Calculated properties

Formula & Method & Remark & Interfacial work of separation [J/m2] \\
\hline
hexagonal Ru(0001)/cubic RbCl(100) interface & r2SCAN+rVV10 & this method failed a lab check: work of separation & 0.44 \\